Simulation summary

With GGA-PBEsol, we obtain for the neutral Vac_Hf defect (site 1 of 3) in Hf3VC2As2 (P3m1, no. 156) (simulation box of 32 atoms) a DOS within ~0.4 eV of EF of 0.472 states/eV per atom.

Calculations on Zn substituting for In in AgCuInGaSe4 (I-4) (1 in 4) with r²SCAN+D3(BJ) yield a substitutional energy of 0.40 eV.

Calculations on a (0 1 0) slab of FeCoNi3 (Cmcm, no. 63) (17.3 Å thick) with SevenNet-l3i5 (machine-learned potential) yield a surface energy σ of 2.33 J m-2.

Calculations on a nanosheet of Cu2Te (cuprous telluride) (Cmcm, no. 63) (layer count 2) with r²SCAN+D3(BJ) yield a cleavage energy of 0.79 J m-2.

With HISS, we obtain for Ca4Nb4SnGe3 (Amm2, no. 38) (remark: doubtful: it includes the strain energy of another functional's geometry) an energy of mixing ΔE_mix (reference states: CaNbGe and CaNbSn, both in space group I4/mmm) of 10.41 meV/atom.

Calculations on the In_Ag defect (10-fold site) in Ba5Ag3 (Fmmm, no. 69) (site fraction 1/12) with GGA-PBEsol yield a substitutional energy of -0.70 eV.

With GGA-PBEsol, we obtain for Mg2PbS3 (P-3m1, no. 164) a bulk modulus B0 of 71 GPa.

With GGA-PBEsol, we obtain for ScTa2Al4 (I4/mmm, no. 139) a DOS within ~0.4 eV of EF of 0.477 states/eV per atom.

Calculations on Zr10Mo10B2C13 (P1, no. 1) (mid pair) with vdW-DF2 (remark: doubtful: it includes the strain energy of another functional's geometry) yield a pair binding energy (negative = bound) of 0.309 eV.

With GGA-PBEsol, we obtain for Bi substituting for Ti in HfTiSe3Te (P21/m) (1 in 4) (remark: doubtful: it includes the strain energy of another functional's geometry) a substitutional energy of 3.05 eV.

With GGA-PBEsol, we obtain for the neutral V_Ag defect in Pd5Ag4 (I4/mmm, no. 139) (27-site supercell, μ_Ag at the Ag-rich limit) a formation energy of 1.53 eV.

Calculations on a (11-20) slab of Hf3C2 (R-3m, no. 166) (9.8 Å thick) with HSE06 yield a work function φ of 3.23 eV.

Calculations on the Cu_Ni defect in MgNi2P2 (I4/mmm, no. 139) (site fraction 1/10) with SCAN+rVV10 (remark: doubtful: it includes the strain energy of another functional's geometry) yield a substitutional energy of 0.92 eV.

With HSE06, we obtain for InAl2As3 (Pmn21) a mean atomic volume of 24.6 A^3/atom.

Calculations on a (1 0 0) slab of Fe5Ga (Cmmm, no. 65) (7.8 Å thick) with HSE12 (remark: doubtful: it includes the strain energy of another functional's geometry) yield a surface energy σ of 1.91 J m-2.

With r²SCAN, we obtain for the Mn_Pt defect in pyrite-type platinum pernitride (25% Mn substitution) a total spin magnetic moment of the cell of 3 μB and a max. atomic spin moment ms of 3.083 μB.